Computed values

amorphous InGaZnO4 (cooled at 3 K/ps), H atom (neighbours In at 1.78 Å (which has 4 O), Ga at 1.88 Å (4 O); nearest O at 2.27 and 2.56 Å) at interstitial H (charge -1; as H on metal; nearest metals In at 1.8 Å, Ga at 1.9 Å, Ga at 2.5 Å, Ga at 2.8 Å and In at 3.8 Å) / LAK on r²SCAN geometries (remark: such values missed their lab check, which had only other elements; a learned potential made the glass; usually not the lowest form at this charge; includes a lasting rearrangement of the glass) / C_Q(²H) 0.061 MHz / EFG asymmetry parameter η 0.30